the saddle point for the gas-phase ScBr₃ + Si₂H₆ → Sc(SiH₃)Br₂ + SiH₃Br silylation reaction (singlet path) was studied in ωB97X-D3(BJ), where its imaginary-mode wavenumber (magnitude) equals 192 cm-1, its r(Sc–Si) for the extra bond linking the two reactants equals 3.22 Å, its Sc-Si MBO (additional reactant–reactant bond) equals 0.17, its r(Sc–H) for the extra bond linking the two reactants equals 2.17 Å, its Sc-H MBO (additional reactant–reactant bond) equals 0.22 and its q_Hirshfeld (first reactant fragment) equals -0.08 e.
Within HSE06 on r²SCAN geometries, one Bi interstitial in carbon-doped oxide (SiCOH) with one in four bridges being CH₂ (Fermi level at mid-gap) (remark: not checked against measurements; the glass is a bond-switching model) is found to have a most stable charge state of 0.00 e.
Within HSE06-D3//r²SCAN+rVV10, tBuCOOH adsorbed on β-Si3N4(0001) with 6.0 F and 6.0 NH per nm² (coverage 0.67 per nm², intact) (remark: not checked against measurements) is found to have an adsorption energy (negative if bound) of -0.78 eV.
Y-doped monoclinic Hf₀.₅Zr₀.₅O₂ (P21/c) with Y on 6.25% of cation sites and charge-compensating vacancies on 1.56% of O sites (clamped to the polar phase's (001) plane at +2% biaxial strain, in its own lowest orientation, one quasi-random Hf15Zr15Y2O63 cell) was studied in r²SCAN+rVV10, where its mass density equals 7.705 g/cm^3 and its effective polar optical phonon frequency equals 344 cm-1.